At the optB88-vdW//rev-vdW-DF2 level, the reaction H2* → 2 H* on Rh(211) precovered with 2.2 acac per nm² (1.78 nm² cell, acac: acetylacetonate) (remark: the same calculation in rev-vdW-DF2 missed its lab check on clean surfaces' barriers; the clean surface's cell may differ in width) shows a ΔETS relative to the clean surface (gas-phase reference for both) of 0.40 eV. At the optB88-vdW//rev-vdW-DF2 level, the reaction Al(C2H5)3* → Al(C2H5)2* + C2H5* on Al-terminated γ-TiAl(110) precovered with 3.7 N(CH3)2 per nm² (1.37 nm² cell) (remark: the same calculation in rev-vdW-DF2 missed its lab check on clean surfaces' barriers; the barrier may be far too high, as the path may not begin at the reactant's lowest pose; the layer rearranges into a higher form than its reference, and a lower one may exist; getting through the layer probably has a higher barrier; it binds differently on the clean surface) shows a ΔETS relative to the clean surface (gas-phase reference for both) of 1.03 eV. According to rev-vdW-DF2, the reaction Ru(CO)* → Ru* + CO* on Al-terminated RuAl(100) precovered with 16.7 O per nm² (surface cell area 1.07 nm²) (remark: this method missed its lab check on clean surfaces' barriers; the layer has a lower arrangement that the search missed; the surface itself rearranges; counts from the reactant's rearranged layer; the top may be too high, as its layer is in a higher form than the reactant's; only an estimate, as no saddle converged) has a ΔETS relative to the clean surface (gas-phase reference for both) of 0.68 eV. At the optB88-vdW//rev-vdW-DF2 level, the reaction Ru(dmpd)2* → Ru(dmpd)* + dmpd* on Ru(0001) precovered with 7.5 NH per nm² (1.59 nm² cell, dmpd: 2,4-dimethylpentadienyl) (remark: the same calculation in rev-vdW-DF2 missed its lab check on clean surfaces' barriers; the layer has a lower arrangement that the search missed; the saddle has no imaginary mode on a rigid slab; the clean surface's value is doubtful; the clean surface was searched harder than the layer; the saddle is mainly another motion than the bond's breaking; it binds differently on the clean surface) shows a ΔETS relative to the clean surface (gas-phase reference for both) of 2.48 eV. According to optB88-vdW//rev-vdW-DF2, the reaction MoCp(CO)2(NO)* + O* → MoCp(CO)(NO)* + CO2* on Mo(321) precovered with 10.8 O per nm² (surface cell area 1.67 nm²) (remark: the same calculation in rev-vdW-DF2 missed its lab check on clean surfaces' barriers; the barrier may be too high, as the path starts above the reactants' lowest state; the layer rearranges into a higher form than its reference, and a lower one may exist; the clean surface's cell may differ in width; the clean surface's value is doubtful) has a ΔETS relative to the clean surface (gas-phase reference for both) of 4.18 eV. At the RPBE//rev-vdW-DF2 level, the reaction Al(CH3)3Cl* → Al(CH3)3* + Cl* on Al-terminated Al3Ta(110) precovered with 8.6 C per nm² (1.4 nm² cell) (remark: the layer has a lower arrangement that the search missed; the surface itself rearranges; counts from the reactant's rearranged layer; may include a further rebuilding of the surface; the clean surface's value is doubtful) shows a ΔETS relative to the clean surface (gas-phase reference for both) of -0.78 eV. According to optB88-vdW//rev-vdW-DF2, the reaction (CH3)2NNH2* → CH3N(CH2)NH2* + H* on Ir(111) precovered with 2.5 Me-amd per nm² (1.61 nm² cell, Me-amd: N,N'-dimethylacetamidinate) (remark: the same calculation in rev-vdW-DF2 missed its lab check on clean surfaces' barriers; the clean surface's cell may differ in width) has a ΔETS relative to the clean surface (gas-phase reference for both) of 0.76 eV. According to rev-vdW-DF2, the dissociation of adsorbed Al(CH3)2Cl into adsorbed Al(CH3)2 and Cl on the Br-covered, Al-terminated Al3Ti(110) surface (8.6 Br nm⁻²) (surface cell area 1.4 nm²) (remark: this method missed its lab check on clean surfaces' barriers; the layer has a lower arrangement that the search missed; the surface itself rearranges; counts from the reactant's rearranged layer; the top may be too high, as its layer is in a higher form than the reactant's; may include a further rebuilding of the surface; it binds differently on the clean surface; the clean surface's value is doubtful) has a ΔETS relative to the clean surface (gas-phase reference for both) of 2.19 eV. According to rev-vdW-DF2, the reaction Ni(iPr-amd)2* → Ni(CH3CH(CH3)NC(CH3)NC(CH3)CH3)(iPr-amd)* + H* on Al/Ni-terminated NiAl(110) precovered with 8.5 H per nm² (1.64 nm² cell, iPr-amd: N,N'-diisopropylacetamidinate) (remark: this method missed its lab check on clean surfaces' barriers; the barrier may be far too high, as the path may not begin at the reactant's lowest pose; the surface itself rearranges; the clean surface was searched harder than the layer) has a ΔETS relative to the clean surface (gas-phase reference for both) of 0.14 eV. At the optB88-vdW//rev-vdW-DF2 level, the reaction Si2Cl6* → 2 SiCl3* on Co/Si-terminated CoSi(100) precovered with 2.6 acac per nm² (1.56 nm² cell, acac: acetylacetonate) (remark: the same calculation in rev-vdW-DF2 missed its lab check on clean surfaces' barriers; a lower path, on which other bonds change too, may exist; it binds differently on the clean surface; the clean surface's cell may differ in width) shows a ΔETS relative to the clean surface (gas-phase reference for both) of 2.91 eV. At the r2SCAN+rVV10//rev-vdW-DF2 level, the reaction MoO2* → MoO* + O* on Si-terminated tetragonal MoSi2(112) precovered with 16.9 Si per nm² (1.24 nm² cell) (remark: the same calculation in rev-vdW-DF2 missed its lab check on clean surfaces' barriers; the layer has a lower arrangement that the search missed; the barrier may be far too high, as the path may not begin at the reactant's lowest pose; the saddle has no imaginary mode on a rigid slab; the surface itself rearranges; counts from the reactant's rearranged layer; the clean surface was searched harder than the layer) shows a ΔETS relative to the clean surface (gas-phase reference for both) of -1.15 eV. According to optB88-vdW//rev-vdW-DF2, the dissociation of adsorbed Ni(CH2CHCH2)2 into adsorbed Ni(CH2CHCH2)(CH2CHCH) and H on the Cl-covered, Si-terminated NiSi2(111) surface (7.8 Cl nm⁻²) (surface cell area 1.15 nm²) (remark: the same calculation in rev-vdW-DF2 missed its lab check on clean surfaces' barriers; the surface itself rearranges; the layer rearranges into a higher form than its reference, and a lower one may exist; it binds differently on the clean surface) has a ΔETS relative to the clean surface (gas-phase reference for both) of 3.04 eV. According to rev-vdW-DF2, H transfer from adsorbed Si3H8 to the surface, leaving adsorbed SiH3SiHSiH3, on Si-terminated C54-TiSi2(111) already bearing 3.7 N(CH3)2 per square nanometer (surface cell area 1.36 nm²) (remark: this method missed its lab check on clean surfaces' barriers; the layer rearranges into a higher form than its reference, and a lower one may exist; it binds differently on the clean surface; the clean surface's value is doubtful) has a ΔETS relative to the clean surface (gas-phase reference for both) of 0.90 eV.